First-principles data

[r2SCAN+rVV10] MnW2Se2S4 (Pc): magnitude of the spin contribution to the manganese magnetic moment in the presence of SOC = 2.75 μB
[r2SCAN+U] PuDySr2O6 (No. 14): average partial charge on strontium by Bader partitioning = 1.61 e, average partial charge on dysprosium by Bader partitioning = 2.17 e, average partial charge on plutonium by Bader partitioning = 2.57 e, average partial charge on oxygen by Bader partitioning = -1.33 e
[r2SCAN] Mo2La2Si2C (No. 12): single-crystal elastic constant C44 = 86.6 GPa, single-crystal elastic constant C55 = 54.3 GPa, single-crystal elastic constant C66 = 66.8 GPa, single-crystal elastic constant C15 = 9.0 GPa, single-crystal elastic constant C25 = -14.0 GPa, single-crystal elastic constant C35 = -22.6 GPa
[r2SCAN+rVV10] CrCuSrTe3 (No. 63): NN Cu–Te separation = 2.58 Å, NN Cr–Te separation = 2.82 Å, NN Sr–Te separation = 3.35 Å